* orthorhombic Ca2LaIr2 (#71): DFT (r2SCAN) plasma frequency ωp 3.58 eV, root mean square (RMS) electron velocity on the Fermi surface 5.03 ×10⁵ m/s, interconnect figure of merit ρλ 21.2 ×10⁻¹⁶ Ω m², minimum plasma frequency 2.69 eV, plasma frequency along the direction where it is highest 4.62 eV, ρλ product along the best axis 14.5 ×10⁻¹⁶ Ω m²
* orthorhombic La2PtAg3 (#25): DFT (r2SCAN) plasma frequency ωp 3.97 eV, root mean square (RMS) electron velocity on the Fermi surface 4.48 ×10⁵ m/s, interconnect figure of merit ρλ 15.1 ×10⁻¹⁶ Ω m², minimum plasma frequency 3.49 eV, plasma frequency along the direction where it is highest 4.35 eV, ρλ product along the best axis 12.8 ×10⁻¹⁶ Ω m²
* rhombohedral Ca2PdSi (#160): r2SCAN+rVV10 plasma frequency ωp 3.85 eV, root mean square (RMS) electron velocity on the Fermi surface 5.43 ×10⁵ m/s, interconnect figure of merit ρλ 19.8 ×10⁻¹⁶ Ω m², minimum plasma frequency 2.49 eV, plasma frequency along the direction where it is highest 4.38 eV, ρλ product along the best axis 16.6 ×10⁻¹⁶ Ω m²
* Ti2CP (P63/mmc): DFT (r2SCAN) plasma frequency ωp 4.24 eV, root mean square (RMS) electron velocity on the Fermi surface 3.67 ×10⁵ m/s, interconnect figure of merit ρλ 10.8 ×10⁻¹⁶ Ω m², minimum plasma frequency 3.45 eV, plasma frequency along the direction where it is highest 4.59 eV, ρλ product along the best axis 9.37 ×10⁻¹⁶ Ω m²
* hexagonal AmCu2 (#191): DFT (r2SCAN) plasma frequency ωp 3.40 eV, root mean square (RMS) electron velocity on the Fermi surface 3.85 ×10⁵ m/s, interconnect figure of merit ρλ 17.4 ×10⁻¹⁶ Ω m², minimum plasma frequency 2.68 eV, plasma frequency along the direction where it is highest 3.71 eV, ρλ product along the best axis 15.0 ×10⁻¹⁶ Ω m²
* rhombohedral Pd2Cu2Al3 (#166): DFT (r2SCAN) plasma frequency ωp 7.66 eV, root mean square (RMS) electron velocity on the Fermi surface 11.2 ×10⁵ m/s, interconnect figure of merit ρλ 9.47 ×10⁻¹⁶ Ω m², minimum plasma frequency 6.59 eV, plasma frequency along the direction where it is highest 8.14 eV, ρλ product along the best axis 8.48 ×10⁻¹⁶ Ω m²
* BaCa3Pt (P-1): r2SCAN+rVV10 plasma frequency ωp 2.04 eV, root mean square (RMS) electron velocity on the Fermi surface 3.04 ×10⁵ m/s, interconnect figure of merit ρλ 38.5 ×10⁻¹⁶ Ω m², minimum plasma frequency 1.86 eV, plasma frequency along the direction where it is highest 2.25 eV, ρλ product along the best axis 31.4 ×10⁻¹⁶ Ω m²
* trigonal SrCaAu2Zn2 (#164): DFT (r2SCAN) plasma frequency ωp 5.39 eV, root mean square (RMS) electron velocity on the Fermi surface 7.03 ×10⁵ m/s, interconnect figure of merit ρλ 13.2 ×10⁻¹⁶ Ω m², minimum plasma frequency 3.08 eV, plasma frequency along the direction where it is highest 6.24 eV, ρλ product along the best axis 10.2 ×10⁻¹⁶ Ω m²